pristine m-ZrO₂(1̄11), ordered monolayer of the carboxylic acid C12H25NO2 (R-COOH → RCOO* + H*, R = 11-aminoundecyl, H* on a surface anion), grafting density 4.51 molecules/nm², 2 per simulation cell
functional: r2SCAN+rVV10 on rev-vdW-DF2 geometries
remark: this kind of calculation missed its lab check; such changes were mostly too negative
work function shift relative to the uncoated surface, from the vacuum potential step in the absence of band bending: -1.93 eV

clean Ag(111), ordered monolayer of the phosphonic acid C11H25O3P (R-PO(OH)2 → RPO3H* + ½ H2, R = undecyl), grafting density 3.47 molecules/nm², 1 per simulation cell
functional: r2SCAN+rVV10 on rev-vdW-DF2 geometries
remark: this kind of calculation missed its lab check; such changes were mostly too negative
Φ_coated − Φ_uncoated: -0.48 eV

clean Ta(110), ordered monolayer of the phosphonic acid C12H24F3O3P (R-PO(OH)2 → RPO3H* + ½ H2, R = 12,12,12-trifluorododecyl), grafting density 4.35 molecules/nm², 1 per simulation cell
functional: BEEF-vdW on rev-vdW-DF2 geometries
remark: this kind of calculation missed its lab check; such changes were mostly too negative
Φ_coated − Φ_uncoated: -0.62 eV

bare RuO2(110), ordered monolayer of the sulfonic acid C4H10O3S (R-SO3H → RSO3* + H*, R = butyl, H* on a surface anion), 5.1 molecules per nm², 2 per cell
functional: rev-vdW-DF2
remark: this kind of calculation missed its lab check; r2SCAN+rVV10's magnetism here may be an artefact; such changes were mostly too negative; not every molecule is bonded to the surface; without spin, though the layer may be magnetic
Φ_coated − Φ_uncoated: 0.34 eV

bare rutile TiO2(110), ordered monolayer of the carboxylic acid C13H10O2 (R-COOH → RCOO* + H*, R = biphenyl-4-yl, H* on a surface anion), 2.61 molecules per nm², 1 per cell
functional: r2SCAN+rVV10 on rev-vdW-DF2 geometries
remark: this kind of calculation missed its lab check; sensitive to the slab's thickness; such changes were mostly too negative
work function shift relative to the uncoated surface, from the vacuum potential step in the absence of band bending: -1.47 eV

bare (101̄0)-oriented AlN surface, ordered monolayer of the thiol C12H10S (R-SH → RS* + H*, R = biphenyl-4-yl, H* on a surface anion), grafting density 4.32 molecules/nm², 2 per simulation cell
functional: optB88-vdW on rev-vdW-DF2 geometries
remark: this kind of calculation missed its lab check; such changes were mostly too negative
work function shift relative to the uncoated surface, from the vacuum potential step in the absence of band bending: -0.63 eV

bare α-Al2O3(1-102), ordered monolayer of the amine C10H6F17N (R-NH2 → RNH2*, R = 1H,1H,2H,2H-perfluorodecyl), 2.74 molecules per nm², 2 per cell
functional: optB88-vdW on rev-vdW-DF2 geometries
remark: this kind of calculation missed its lab check; such changes were mostly too negative
work function shift relative to the uncoated surface, from the vacuum potential step in the absence of band bending: -1.42 eV

bare (100)-oriented TiN surface, ordered monolayer of the alcohol C12H26O (R-OH → RO* + ½ H2, R = dodecyl), grafting density 4.48 molecules/nm², 2 per simulation cell
functional: optB88-vdW on rev-vdW-DF2 geometries
remark: this kind of calculation missed its lab check; such changes were mostly too negative; noisy by about 0.05 eV
Φ_coated − Φ_uncoated: 0.14 eV